Simulation summary

Q: What does r2SCAN+rVV10 give for $\mathrm{Vac_{Ni}}$ (q = 0) (site 2 of 2) in NiCsF$_{3}$ in #160 (30-atom cell, from the pure elements) (remark: doubtful: it includes the strain energy of another functional's geometry)?
A: The E$_{form}$ is 4.45 eV.

Q: What does mBEEF give for $\mathrm{Vac_{Ga}}$ (q = 0) (site 4 of 7) in Ga$_{7}$InAs$_{3}$Sb$_{5}$ in #6 (32-atom cell, from the pure elements) (remark: doubtful: it includes the strain energy of another functional's geometry)?
A: The E$_{form}$ is 2.22 eV.

Task: estimate the DFT-r2SCAN result for $\mathrm{Vac_{Ge}}$ (q = 0) in Ag$_{3}$Mg$_{4}$Ge in #166 (32-atom cell, from the pure elements).
Answer: E$_{form}$ 0.60 eV

Q: What does DFT-HSE06 give for $\mathrm{Vac_{Ru}}$ (q = 0) (8-fold site) in Ru$_{2}$TaTi in #65 (24-atom cell, from the pure elements) (remark: doubtful: it includes the strain energy of another functional's geometry)?
A: The E$_{form}$ is 1.99 eV.

Q: What does DFT-HSE06 give for $\mathrm{Pd_{Pt}}$ (q = 0) in PdPt in #187 (36-atom cell, Pt-rich) (remark: doubtful: it includes the strain energy of another functional's geometry)?
A: The E$_{form}$ is 0.08 eV.

Task: estimate the DFT (LDA) result for $\mathrm{Ga_{Au}}$ (q = 0) (4-fold site) in Ga$_{4}$InAu$_{3}$Ba$_{2}$ in #115 (30-atom cell, from the pure elements) (remark: doubtful: it includes the strain energy of another functional's geometry).
Answer: E$_{form}$ 0.03 eV

Q: What does PET-OMAD-S+D3(BJ) (machine-learned potential) give for $\mathrm{Cd_{i}}$ (q = 0) in HgCd$_{2}$MgTe$_{4}$ in #121 (40-atom cell, from the pure elements)?
A: The E$_{form}$ is 1.28 eV.

Task: estimate the DFT-HSE06 result for $\mathrm{Li_{i}}$ (q = 0) in Y$_{2}$LiNaF$_{8}$ in #63 (24-atom cell, from the pure elements) (remark: doubtful: two programs disagree under PBEsol).
Answer: E$_{form}$ 1.46 eV

Task: estimate the DFT-PBEsol result for $\mathrm{Vac_{O}}$ (q = 0) (site 2 of 2) in AlRuBa$_{2}$O$_{6}$ in #166 (40-atom cell, from the pure elements) (remark: not the ground state).
Answer: E$_{form}$ 3.35 eV

Task: estimate the r2SCAN+rVV10 result for a neutral Al vacancy (site 2 of 4) in Ga4Al4Se7S in P3m1 (48-atom cell, from the pure elements) (remark: doubtful: it includes the strain energy of another functional's geometry).
Answer: E$_{form}$ 2.82 eV

Task: estimate the DFT-HSE06 result for a neutral Y-on-Sc antisite (site 3 of 5) in YSc5InN7 in Cm (28-atom cell, from the pure elements) (remark: doubtful: it includes the strain energy of another functional's geometry).
Answer: E$_{form}$ 0.71 eV

Q: What does SevenNet-l3i5 (machine-learned potential) give for $\mathrm{Vac_{Ru}}$ (q = 0) (14-fold site) in Ru$_{3}$WTa$_{4}$ in #139 (32-atom cell, from the pure elements)?
A: The E$_{form}$ is 1.77 eV.